Computed values

[r2SCAN with HSE06 band edges] Li2CaGeO4 in I-42m, F on O's site: zero-phonon line energy E_ZPL for capture of a hole by the defect with charge -1 = 4.20 eV, relaxation energy for hole capture in charge state -1 = 1.50 eV, average vibrational quantum for hole capture by a center of charge -1 = 55 meV, HR factor S, lower limit (h⁺ capture, charge state -1) = 27.3, classical barrier height E_b for nonradiative h⁺ capture at q = -1 = 1.22 eV, luminescence band maximum for radiative capture of a hole by the defect with charge -1 = 2.70 eV
[r2SCAN with HSE06 band edges] BaBiSbO6 in P-31c, no. 163, V_{Sb}: zero-phonon energy for electron capture at a centre of charge +2 = 1.94 eV, lattice reorganization energy λ (e⁻ capture, initial q = +2) = 0.79 eV, avg. phonon energy (e⁻ capture at q = +2) = 50 meV, Huang–Rhys factor (lower bound) for electron capture in the +2 charge state = 15.9, classical electron capture barrier for charge state +2 = 0.42 eV, luminescence band maximum for radiative capture of an electron by the defect with charge +2 = 1.15 eV